Calculated properties

Q: What does transition-state theory on optB88-vdW//r2SCAN+rVV10 give for the reaction [C6H6N]* + Si2Cl6 → Cl* + [C6H6N]Si(SiCl3)Cl2 at a full inhibitor layer of aniline (bound by aniline → C6H6N* + ½ H2; 4.5 per nm²) on bare TiN(100) (1.78 nm² cell, gas at 10 Pa) (remark: not checked against measurements; its electronic state is in doubt; other bonds change too; with estimated vibrations)?
A: The log10[k_des(product) (s⁻¹)] at 400 °C is 10.8.

Task: estimate the transition-state theory on optB88-vdW//r2SCAN+rVV10 result for the reaction TiBr4 → TiBr3* + Br* at a full inhibitor layer of aniline (bound by aniline → C6H6N* + ½ H2; 1.9 per nm²), less one molecule per cell, on clean ruthenium (0001) surface (1.57 nm² supercell, gas pressure 10 Pa) (remark: not checked against measurements; from a constrained structure, not a true saddle; with estimated vibrations).
Answer: log10 γ (γ = reaction probability per collision) at 400 °C 0.0

Task: estimate the transition-state theory on optB88-vdW//r2SCAN+rVV10 result for the reaction HfCp(NMe2)3 → C11H22HfN3* + H* (by C-H scission; HfCp(NMe2)3 = (cyclopentadienyl)tris(dimethylamido)hafnium) at a full inhibitor layer of butanoic acid (bound by nPrCOOH → C4H7O2* + ½ H2; 6.1 per nm²) on bare Cu(111) (1.48 nm² cell, gas at 10 Pa) (remark: not checked against measurements; a surface atom is drawn up, over an unknown barrier; from a constrained structure, not a true saddle; the final products' energy is unknown; the inhibitors move aside, over an unknown barrier; with estimated vibrations).
Answer: lg(r_net / s⁻¹) per site, competing pathways excluded, T = 150 °C -33.5, lg(r_net / s⁻¹) per site, competing pathways excluded, T = 250 °C -27.6 and lg(r_net / s⁻¹) per site, competing pathways excluded, T = 350 °C -23.6

Q: What does transition-state theory on r2SCAN+rVV10 give for the reaction Ru(C6H6)(chd·H)* + H2 → RuH(C6H6)(chd·H)* + H* (with that H on an atom that held the fragment) on a-HfO₂/O-Ru(C₆H₆)(chd·H)* with 6.7 OH nm⁻², formed via O-H* + Ru(C₆H₆)(chd) → O-Ru(C₆H₆)(chd·H)* (1.19 nm² supercell, gas pressure 10 Pa) (remark: not checked against measurements; a barrierless path may exist; a lower path may exist; one patch of a glass that a learned potential made; with estimated vibrations)?
A: The base-10 logarithm of the Arrhenius A factor for reaction from the adsorbed precursor state in s⁻¹ at 250 °C is 11.1 and the log10(k/s⁻¹) from the adsorbed state at 250 °C is -6.5.

Q: What does rev-vdW-DF2//r2SCAN+rVV10 give for the reaction O-H* + Mo(PhEt)2 → O-Mo(PhEt)(PhEt·H)* (Mo(PhEt)2 = bis(ethylbenzene)molybdenum) on OH-terminated α-cristobalite SiO₂(101) (single silanols, 4.9 OH/nm²) (1.63 nm² of surface per supercell) (remark: not checked against measurements)?
A: The energy of the adsorbed products relative to the separated reactants is -0.52 eV.

Task: estimate the transition-state theory on optB88-vdW//r2SCAN+rVV10 result for the reaction Hf(NMe2)4 → C8H23HfN4* + H* (by C-H scission; Hf(NMe2)4 = tetrakis(dimethylamido)hafnium) at a full inhibitor layer of pentanenitrile (bound by BuCN → C5H8N* + ½ H2; 2.7 per nm²), less one molecule per cell, on clean tungsten (110) surface (1.48 nm² supercell, gas pressure 10 Pa) (remark: not checked against measurements; an unconfirmed saddle; with estimated vibrations).
Answer: log10 γ (γ = reaction probability per collision) at 250 °C -4.7